First-principles data

At the RPBE//r²SCAN+rVV10 level, the reaction C6H13S* → C6H13* + S* at a full inhibitor layer of hexanethiol (bound by HexSH → C6H13S* + ½ H2; 5.7 per nm²) on bare Ru(0001) (1.57 nm² cell) (remark: r2SCAN+rVV10 missed its lab check on layers' densities and losses; the products may lie far above their lowest places) shows an energy change of reaction, with the products still adsorbed of 0.68 eV.
According to RPBE//rev-vdW-DF2, the reaction C2H5* + O* → C2H4* + OH* on Mo(110) (remark: not checked against measurements) has a reaction energy for separately adsorbed reactants and products of 0.68 eV.
According to ωB97M-V//r²SCAN+rVV10 with a CCSD(T) cluster correction, the reaction O-SiH(NMe2)2* + H2O → O-SiH(NMe2)(OH)* + HNMe2 (co-reactant's ligand exchange; following O-H* + SiH(NMe2)3 → O-SiH(NMe2)2* + HNMe2; the grafted Si is bonded to one O of the surface) on amorphous SiO2 with 4.1 OH groups per square nanometer (in-plane supercell area 1.45 nm²) (remark: not checked against measurements; one patch of a glass that a learned potential made; the by-product is still bonded) has a reaction energy to the adsorbed product state, referenced to the separated reactants, before desorption of -0.43 eV and a desorption energy E_des (gaseous product) of 0.18 eV.